1. Mg₂Ni₃Si Laves phase: r²SCAN magnetic moment 0.00 μB per atom
2. bismuth oxytelluride (I4/mmm, #139): r2SCAN with spin-orbit coupling inversion energy by r2SCAN (negative if inverted) 0.71 eV
3. Lu2Te7 (C2/m): r2SCAN+rVV10 formation energy -0.75 eV per atom
4. SrCuSi (P6̄m2, #187), wavelength: 555, thickness: 10: PBEsol, from the optical spectrum plasma energy of the free electrons 4.88 eV